Calculated properties

According to r²SCAN, a Zn atom (bonded to 4 O; 2.60 Å from the defect) at interstitial H (charge +1; as a hydroxyl; nearest metals Ga at 2.4 Å, Zn at 2.6 Å, Zn at 2.9 Å, Ga at 3.2 Å and Zn at 3.2 Å) in amorphous ternary oxide containing gallium and zinc in a mole ratio of 1 to 1 (remark: not checked against measurements; a learned potential made the glass; includes a lasting rearrangement of the glass; without the cell's charged background, about 0.2 eV higher per unit of positive charge; with the core hole its sign may differ) has an initial-state chemical shift of the Zn 1s binding energy from its mean in the defect-free film of 0.22 eV and a Zn 1s binding energy shift without final-state effects, relative to the same atom in the absence of the defect of -0.03 eV. According to RPBE on r²SCAN geometries, vacancy-assisted iridium migration in Ni₂Si in Pnma, no. 62 (Ni-substitutional, in a pair with V_Ni, axes chosen so that c > a > b) (remark: not checked against measurements) has a binding energy of the solute–vacancy pair (positive values mean binding) of 0.18 eV. At the r²SCAN level, a Si vacancy decorated with 2 H atoms near the interface of SiO₂ on Si-strained Si₀.₇₅Ge₀.₂₅(001) (0.9 Å from interface 1 on the Si₀.₇₅Ge₀.₂₅ side) (remark: one site in one model; the defect moves or rebonds away from this site; includes a wider rearrangement of the stack; not checked against measurements) shows a passivation reaction energy relative to H₂ molecules, with the Fermi level at Si₀.₇₅Ge₀.₂₅ midgap (negative if exothermic) of -0.96 eV. At the rev-vdW-DF2 level, an ordered monolayer of the carboxylic acid C7H5F9O2 (R-COOH → RCOO* + ½ H2, R = 1H,1H,2H,2H-perfluorohexyl) on bare (110)-oriented NiAl surface (Γ = 3.46 molecules nm⁻², 2/cell) (remark: not checked against measurements) shows an average reaction energy per adsorbate (uncoated surface and gas as reference, negative = favourable) of -1.81 eV, an area-normalised energy of reaction between the uncoated substrate and the vapour (negative when exothermic) of -6.3 eV/nm² and a substrate workfunction (WF) before SAM deposition of 4.91 eV. According to rev-vdW-DF2, the band of the rock of CH3 bonded to C (mixed with the rock of CH3 bonded to N; rock of CH2 bonded to C and N; the higher in wavenumber of 2 such; one mode per cell) at the reacting site after the step O-H* + (O)2Hf(NEtMe)2* → (O)3Hf(NEtMe)* + HNEtMe (earlier: Hf(NEtMe)4 binds at O-H and loses NEtMe as HNEtMe, then the grafted group loses NEtMe as HNEtMe to another O-H) on amorphous SiO2 with 4.1 OH per nm² (1.5 nm² cell) (remark: not checked against measurements; one small patch, and a learned potential made the glass; the product may have lower forms) has an integrated IR absorption intensity per cell, polarised along the surface normal of 13 km/mol. At the rev-vdW-DF2 level, single Re atom on freestanding 1H-NbS₂ monolayer with an S divacancy formed by removing the top and bottom S atoms of one column (saddle-point geometry for through-sheet diffusion) shows a structural deformation energy of the sheet of 3.07 eV. At the HSE06 ΔSCF on r²SCAN geometries level, the Sr_Hf-Sr_Hf complex in HfO₄Zr in Pc, no. 7 (polar orthorhombic phase, Hf and Zr in alternate (001) planes, charge -2, atom: O with 1 O at 1.50 Å, 1 Zr at 2.11 Å, 2 Sr at 2.34 to 2.47 Å and 1 Hf at 2.81 Å, 2.3 Å from the defect) (remark: such values missed their lab check) shows an O 1s BE shift referenced to the same crystallographic site in the pristine host of 2.65 eV and an O 1s BE shift referenced to the mean over O sites in the pristine host of 2.41 eV. According to r²SCAN, the Be_Si-Cl_C complex in 4H-CSi (ground-state configuration in each charge state) (remark: not checked against measurements) has a (-/0) thermodynamic transition level above the valence band edge of 2.39 eV, a pressure dependence of the (0/-1) level above EV, d(ET − EV)/dP of 7 meV/GPa and a pressure derivative of the (0/-1) level depth below the conduction-band minimum of -4 meV/GPa. At the HISS level, N_B in h-BN (M_tot = 1 μ_B at q = +1, M_tot = 0 μ_B at q = 0) (remark: such values missed their lab check) shows a PL FWHM (0 K, hole capture, initial charge 0) of 0.69 eV. At the LAK on r²SCAN geometries level, a Ga atom (bonded to 4 O; 2.88 Å from the defect) at an O vacancy (charge +2; the missing O was bonded to 3 Ga; nearest metals Ga at 2.3 Å, Ga at 2.3 Å, Ga at 2.9 Å, Ga at 3.0 Å and Zn at 3.3 Å) in amorphous ternary oxide containing gallium and zinc in a mole ratio of 5 to 1 (remark: such values missed their lab check; a learned potential made the glass; includes a lasting rearrangement of the glass) shows a ⁷¹Ga QCC (C_Q) of -14.3 MHz. At the r²SCAN+rVV10 level, the reaction O-Al(OiPr)2* + H2O → O-Al(OH)(OiPr)* + iPrOH (co-reactant's ligand exchange; following O-H* + Al(OiPr)3 → O-Al(OiPr)2* + iPrOH; the grafted Al is bonded to one O and two OH of the surface) on hydroxylated (0001) surface of α-Al₂O₃ with a bridging OH density of 15.3 nm⁻² (1.37 nm² simulation cell) shows a qB(reacting Al, TS) of 2.60 e and a qB(reacting H, TS) of 0.62 e. According to transition-state theory on r²SCAN+rVV10, the reaction O-Hf(C5H5)(NMe2)2* + H2O → O-Hf(C5H5)(NMe2)(OH)* + HNMe2 (co-reactant's ligand exchange; following O-H* + HfCp(NMe2)3 → O-Hf(C5H5)(NMe2)2* + HNMe2; the grafted Hf is bonded to one O and one OH of the surface) on amorphous HfO2 with 6.7 OH per nm² (1.19 nm² cell) (remark: this method missed its lab check on barriers; a higher saddle may lie on the way; one patch of a glass that a learned potential made; the barrier may be largely the molecule's release from another site) has a log10 k_ads→TS (k in s⁻¹) at 400 °C of 7.3. At the PBEsol ΔSCF on r²SCAN+rVV10 geometries level, a C atom (bonded to 3 H and N; C-N 1.46 Å; one of 7 alike) of intact adsorbed Ti(NMe2)4 on bare monoclinic ZrO2(-111) (coverage 0.75 per nm²) (remark: not checked against measurements) shows a carbon 1s core-level binding-energy shift relative to C bonded to 3 H and N in gaseous Ti[N(CH3)2]4, mean of 8 atoms of this kind of -0.53 eV. At the r²SCAN level, ordered In-for-Ru substitution (1 per 16 Ru sites) in Ru in P6₃/mmc, no. 194 (neutral Ru₁₅In supercell, space group P-6m2, uniaxial tension along [0001], all other stress components relaxed) (remark: run without spin, though a magnetic state lies lower at the highest stress) shows a lateral strain normal to both the tensile axis and [2-1-10] at 1% elongation of -0.3 %, a lateral strain normal to both the tensile axis and [2-1-10] at 2.5% elongation of -0.6 %, a lateral strain normal to both the tensile axis and [2-1-10] at 5% elongation of -1.1 %, a lateral strain normal to both the tensile axis and [2-1-10] at 7.5% elongation of -1.5 %, a lateral strain normal to both the tensile axis and [2-1-10] at 10% elongation of -2.0 % and a lateral strain normal to both the tensile axis and [2-1-10] at 12.5% elongation of -2.4 %. According to HSE06 on r²SCAN geometries, an O atom (bonded to 1 In and 2 Zn; 3.55 Å from the defect) at an O vacancy (charge 0; the missing O was bonded to 2 In and 2 Zn; nearest metals In at 1.8 Å, In at 1.9 Å, Zn at 2.0 Å, Zn at 2.6 Å and Ga at 3.7 Å) in amorphous indium gallium zinc oxide with an atomic ratio of In:Ga:Zn = 5:1:6 (remark: such values missed their lab check; a learned potential made the glass) has a ¹⁷O C_Q of 2.86 MHz. According to ωB97M-V//r²SCAN+rVV10, the ligand transfer F* + WCl6 → Cl* + WFCl5, which hands Cl to a top Hf atom (originally bonded to 6 F) on HfF₄ (100) (in-plane supercell area: 1.52 nm2) (remark: r2SCAN+rVV10 missed its lab check on barriers) has an activation energy Ea, referenced to the adsorbed state of 0.71 eV, an ETS − E_separated reactants of -0.27 eV and an Ea,rev (from the adsorbed products) of 0.74 eV.